DFT results

A tin atom occupying a titanium lattice site in beta-titanium tribromide (1 of 6 replaced) was studied in GGA-PBE (remark: doubtful: it includes the strain energy of another functional's geometry), where its substitution energy E<sub>sub</sub> equals 1.96 eV.
Within MACE-MPA-0+D3(BJ) (machine-learned potential), In substituting for Sn in SnGeN2 (Ima2) (1 in 8) is found to have a substitution energy E<sub>sub</sub> of 0.23 eV.
Be substituting for B in CuBS2 (I-42d) (1 in 8) was studied in r²SCAN, where its substitution energy E<sub>sub</sub> equals -1.15 eV.
Within GGA-PBE, Ge substituting for As in tetragonal Mn2As (P4/nmm) (1 in 8) is found to have a substitution energy E<sub>sub</sub> of 0.28 eV.
Within GGA-PBEsol, a zirconium atom occupying a titanium lattice site in orthorhombic Al<sub>6</sub>TaTi (Cmmm) (1 of 4 replaced) is found to have a substitution energy E<sub>sub</sub> of -0.20 eV.
A gallium atom occupying a silicon lattice site (site 3 of 5) in monoclinic C<sub>6</sub>PbSi<sub>5</sub> (Cm) (1 of 10 replaced) was studied in GGA-PBEsol, where its substitution energy E<sub>sub</sub> equals 1.81 eV.
A vanadium atom occupying a titanium lattice site in monoclinic Te<sub>4</sub>TiZr (P2/m) (1 of 4 replaced) was studied in MACE-MPA-0 (machine-learned potential) (remark: doubtful: it includes the strain energy of another functional's geometry), where its substitution energy E<sub>sub</sub> equals 1.33 eV.
Within PET-OMat-S (machine-learned potential), a boron atom occupying a silicon lattice site in trigonal GeSi (P3m1) (1 of 18 replaced) is found to have a substitution energy E<sub>sub</sub> of 0.68 eV.
Al substituting for Ge (site 2 of 3) in Ti4Ge3Si5 (C2) (1 in 9) was studied in PET-OMAD-S (machine-learned potential), where its substitution energy E<sub>sub</sub> equals 0.22 eV.
Tantalum at a substitutional site in α-titanium (P6<sub>3</sub>/mmc) (1 of 36 replaced) was studied in GGA-PBE, where its substitution energy E<sub>sub</sub> equals 0.35 eV.
A vanadium atom occupying a titanium lattice site in monoclinic ZrTiO<sub>4</sub> (zirconium titanate) (C2/m) (1 of 6 replaced) was studied in GGA-PBE (remark: doubtful: it includes the strain energy of another functional's geometry), where its substitution energy E<sub>sub</sub> equals 2.30 eV.
A gallium atom occupying a germanium lattice site in trigonal As<sub>2</sub>Ge<sub>2</sub>Te<sub>5</sub> (P-3m1) (1 of 8 replaced) was studied in r2SCAN+rVV10 (remark: doubtful: it includes the strain energy of another functional's geometry), where its substitution energy E<sub>sub</sub> equals -0.30 eV.